Al2 Ni2 Y1 (space group No. 139) was studied in r2SCAN, where its CIELAB lightness L* equals 76, its CIELAB a* equals 6, its CIE b* equals 5 and its CIE 1976 a,b chroma equals 8.